We ran LDA (VWN) on zinc-blende vanadium(III) nitride in F4̄3m, No. 216 (remark: doubtful: it includes the strain energy of another functional's geometry) and found that its total energy with respect to the NaCl-type structure is 252.1 meV per atom.
We ran vdW-DF-cx on B2 barium monosulfide and found that its total energy with respect to the NaCl-type structure is 137.0 meV per atom.